When N(Ga) in wurtzite gallium mononitride [P6_3mc] (charge +2, Cs symmetry, atom: the defect's N, with 3 N as neighbours) is calculated with r²SCAN, the largest wavenumber from the one-atom partial Hessian (rest of the lattice frozen) is 968 cm^-1, the second-highest vibrational wavenumber from the single-atom partial Hessian (all other atoms frozen) is 796 cm^-1 and the single-atom vibrational frequency in the softest direction with all other atoms frozen is 522 cm^-1.
When hydrolytic cleavage of the silicon–carbon bond in Si(CH2SiH3)(OH)2-CH2SiH3 (a molecular model for SiC or SiCO) by liquid water (pure water, 3 explicit water molecules added, direct reaction, no adduct formed) is calculated with r2SCAN-D4/SMD//B3LYP-D4 (remark: this method missed its lab check), the free energy of the pre-reaction complex with respect to the isolated reactants at 25 °C is 5.4 kJ mol⁻¹, the Gibbs energy of the transition state relative to the separated reactants (Si-O forms, Si-C breaks and 4 H transfers, 25 °C) is 172.7 kJ/mol and the Gibbs free energy of the product complex relative to the separated reactants at 25 °C is -74.5 kJ mol⁻¹.
We ran r2SCAN ΔSCF on r2SCAN+rVV10 geometries on a surface W atom (bonded to 10 W, and to Cl of the adsorbate; level with the adsorbate-free surface's top heavy atom; one of 2 alike) beside reacted MoO2Cl2 (split into ClMoO2 (on W) and Cl (on W)) on clean W(110) surface (surface concentration Γ = 0.88 nm⁻²) (remark: its lab check passed, but had no case like this; other products may be lower) and found that its W 4f7/2 XPS peak position on a Fermi-referenced binding-energy scale calibrated with one measured line is 31.21 eV, its W 4f7/2 CLS relative to the substrate component is -0.18 eV, its initial-state W 4f7/2 chemical shift referenced to the substrate signal is -0.04 eV and its W 4f7/2 core-level shift from the substrate line (final-state part only) is -0.14 eV.
We ran HSE06-D3(BJ)//r2SCAN+rVV10 on the reaction N-H* + N-SiH2Cl* → (N)2SiH2* + HCl (later ligand exchange; following N-H* + SiH2Cl2 → N-SiH2Cl* + HCl; the grafted Si is bonded to one NH of the surface) on NH2/NH-terminated β-Si3N4(0001) (6.0 NH2 nm⁻², 6.0 NH nm⁻²) (1.50 nm² simulation cell) (remark: r2SCAN+rVV10 missed its lab check on barriers; may be largely strain; other bonds change too) and found that its reverse barrier from the adsorbed products is 0.90 eV and its max(Ej − Ei) over all states i and later states j of the reaction path, including the desorbed state is 1.93 eV.
We ran B3LYP-D4/C-PCM with no outer waters on [Ga(C6H5N3)(H2O)5]³⁺(aq) (octahedral, singlet, ligand bound by 1 ring N, protonated at ring N; ligand, in any protonation state: benzotriazole) and found that its internuclear distance between the most positively charged H and the O bonded to it is 0.974 angstrom, its ZPE correction is 619.5 kJ mol⁻¹ and its coordination number of gallium is 6.
When the gas-phase dissociation InMeBr⁺ → InBr + CH3⁺ is calculated with ωB97M-V//ωB97X-D3(BJ) (remark: not checked against measurements), the dissociation energy D_0 is 3.56 eV.
When BaPd2Sb2 [I4/mmm] (DFT-r2SCAN optimised crystal structure) is calculated with r2SCAN + Boltzmann transport with a constant mean free path (remark: this method missed its lab check; without dispersion, so weakly bound layers or chains may lie too far apart; the bands' parts of the mean Hall coefficient nearly cancel, so unequal scattering could change even its sign), the 295 K ordinary Hall coeff. (low field, B along a, − for electrons, + for holes) is 1.01 ×10⁻¹⁰ m³/C, the ordinary Hall coefficient R0 in the low-field limit (T = 295 K, H ∥ c, negative for electrons) is -0.877 ×10⁻¹⁰ m³/C and the ordinary ⟨RH⟩ (295 K, B → 0, orientation average) is 0.381 ×10⁻¹⁰ m³/C.
When bis(2,4-dimethylpentadienyl)ruthenium adsorbed on amorphous HfO2 with 6.7 OH per nm² (1.19 nm² cell, gas at 10 Pa) is calculated with transition-state theory on rev-vdW-DF2//r2SCAN+rVV10 (remark: not checked against measurements; one patch of a glass that a learned potential made), the log10(θ) at adsorption-desorption equilibrium for the intact molecule, 250 °C, reactions ignored is -3.3.
When MoOCl2 adsorbed on Mo(110) is calculated with RPBE//rev-vdW-DF2 (remark: the same calculation in rev-vdW-DF2 missed its lab check; some starts fell apart, so it may be short-lived), the adsorption energy, with more negative values meaning stronger binding is -3.32 eV and the formation energy taking Mo(s), HCl(g), H2O(g) and H2(g) as the reference states is -2.75 eV.
We ran PBEsol ΔSCF on r2SCAN+rVV10 geometries on a W atom (in Cl4W; bonded to 4 Cl, and to 2 Ru and 2 Al of the surface) of reacted WCl6 (split into Cl4W (on Al and Ru) and 2 × Cl (on Al and Ru)) on bare RuAl(110) surface (surface concentration Γ = 1.00 nm⁻²) (remark: its lab check passed, but had no case like this; its calibration, in a metal, may not carry over; other products may be lower; less sure for a transition metal in a compound) and found that its W 4f7/2 XPS peak position on a Fermi-referenced binding-energy scale calibrated with one measured line is 32.53 eV.
When a free-standing 0.63 nm diameter [110] nanowire of Rh [Fm-3m] (6 atoms per repeat) is calculated with r²SCAN (remark: magnetic here, unlike the bulk, perhaps spuriously), the mean change in bond length after relaxation, relative to the as-cut structure is -2.6 % and the maximum internuclear distance across the wire is 5.5 angstrom.
When wurtzite AlN with Dy on 25% of the cation sites (stress-free, one quasi-random Al36Dy12N48 cell) is calculated with LDA (remark: the same calculation in HSE06 missed its lab check; 4f levels left out), the calculated electronic band gap (counting any defect levels) is 2.86 eV.